La3ZnGa2 [P4/mmm] by DFT (r2SCAN) -> 5d orbital population per La atom (occupied states) 2.3, mean energy of the filled lanthanum 5d states measured from the Fermi level -1.73 eV, 4f orbital population per La atom (occupied states) 0.2, mean energy of the filled lanthanum 4f states measured from the Fermi level -0.90 eV, 3d orbital population per Zn atom (occupied states) 9.9, mean energy of the filled zinc 3d states measured from the Fermi level -7.17 eV
La2Ru [No. 136] by DFT (r2SCAN) -> ε1 at 633 nm -0.04, dielectric loss factor ε″ at 633 nm wavelength 21
La3In4Ga2 [C2/m] by DFT (r2SCAN) -> ε1 at 633 nm 4.8, dielectric loss factor ε″ at 633 nm wavelength 17
La3NiSn3 [C2/m] by DFT (r2SCAN) -> ħω_p 1.59 eV, root-mean-square Fermi velocity 2.06 ×10⁵ m/s, electrical resistivity times electron MFP 46.6 ×10⁻¹⁶ Ω m², lowest Drude plasma frequency 1.48 eV, maximum plasma frequency 1.69 eV, ρλ product along the best axis 45.8 ×10⁻¹⁶ Ω m²
Ta3V3Sn2 [No. 25] by DFT (r2SCAN) -> highest spin moment in any atom-centred sphere 1.06 Bohr magnetons
C10H14Cl2N10O [No. 13] by r²SCAN+rVV10 -> splitting of the top two valence bands 0.00 eV
NbMo2Fe9 [No. 166] by DFT (r2SCAN) -> Nb 4d partial density of states at the Fermi level per eV per Nb atom 1.24, Mo 4d partial density of states at the Fermi level per eV per Mo atom 1.10, Fe 3d partial density of states at the Fermi level per eV per Fe atom 0.58
VO(PO4) [C2/m] by r²SCAN+rVV10 -> electron effective mass m* (in-plane) 4.4 m_0, m*_DOS (electrons) 12 m_0, NC (300 K) 1.1e+21 cm⁻³, ΔE to next CB 0.00 eV, mh* 2.4 m_0, in-plane hole mass 1.7 m_0